Compound & System & Functional & Remark & E$_{t}$ − E$_{v}$ (0/-1), Si$_{0.5}$Ge$_{0.5}$ [eV] \\
\hline
H_i near the SiO$_{2}$/Si$_{0.5}$Ge$_{0.5}$(001) interface, Si$_{0.5}$Ge$_{0.5}$ strained to Si & 0.4 Å into the amorphous SiO2 from interface 2, bonded to 1 Si at charge +1, bonded to 1 Si at charge -1 & r2SCAN & one site in one model; its rebonding leaves an atom further out short of a bond; the same calculation in HSE06 missed its lab check & 0.24 \\